First-principles data

| Formula | Symmetry | Case | Method | Remark | e²qQ/h (⁹¹Zr) [MHz] |
|---|---|---|---|---|---|
| m-ZrO2 | - | substitutional Nb on the Zr site neighboring an O vacancy defect, charge -1, spin 1, on the O site with 4 Zr at a mean 2.21 Å, about C1 symmetry, nucleus: Zr with 6 O at 2.01 to 2.32 Å, 3.3 Å from the atom with the most spin | r2SCAN on HSE06 geometries | not checked against measurements | -25.7 |
| HfZrO4 | Pc | Pt on Hf's site, polar orthorhombic phase, Hf and Zr in alternate (001) planes, charge +1, spin 1/2, about C1 symmetry, nucleus: Zr with 7 O at 2.01 to 2.38 Å, 2.38 Å from the atom with the most spin | DD-PBE0 on HSE06 geometries | not checked against measurements | -46.6 |